r²SCAN predicts that a Ge DB (Si3≡Ge•) near the relaxed-Si0.75Ge0.25(001)/SiO2 interface (0.5 Å into the Si0.75Ge0.25 from interface 2, total charge +1, reaction: Ge-H → bare Ge + H in a nearby bond) (remark: one path at one site in one model; the products have a lower arrangement; the same calculation in HSE06 missed its lab check) has a final-state total energy relative to the neutral passivated site plus a hole at the Si0.75Ge0.25 valence-band edge of 1.93 eV.